Calculated properties

[GGA-PBEsol] ZnK2GeCl6 (R3) (remark: doubtful: two programs disagree under PBEsol): volume = 30.9 A^3/atom
[GGA-PBEsol] Ga3AsSb2 (P6_3mc): ΔH_f = -0.15 eV/atom
[AM05] TlInSeBr6 (I-4) (remark: doubtful: it includes the strain energy of another functional's geometry): ΔH_f = -0.47 eV/atom
[MACE-MPA-0 (machine-learned potential)] TaHf3As (Pm-3m) (remark: without LO-TO splitting): top zone-centre optical mode = 342 cm⁻¹
[GGA-PBEsol] FeIn2 (Fmmm) (remark: not the ground state): longitudinal wave velocity of the polycrystalline aggregate = 3.576 km s⁻¹, isotropic aggregate V_S = 1.827 km s⁻¹, θ_D from the mean sound velocity = 230.2 K
[GGA-PBEsol] NiCoAu10 (I4/mmm) (remark: not the ground state): bulk elastic modulus = 178 GPa
[DD-r²SCANH] SnSi3O8 (Pmmm): theoretical minimum direct band gap = 6.893 eV
[mBJ] TiSiC2 (P-4m2): CBM effective mass = 0.56 m0
[PET-OMAD-S (machine-learned potential)] Cd3HgS2Te2 (R3m): bulk elastic modulus = 48 GPa
[rVV10] MnLiCl6 (C2/m), lattice fixed to that of LiTcCl6: magnetization M = 0.25 μ_B/atom
[PET-MAD-S 1.6 (machine-learned potential)] AlMo3NbTi (Amm2): volume = 15.9 A^3/atom
[r²SCAN] SrTa2O6 (strontium metatantalate) (C2/m), shear strain of +2.4% between the [100] and [010] directions: strain energy = 1.285 meV atom⁻¹, shear stress = 1.168 GPa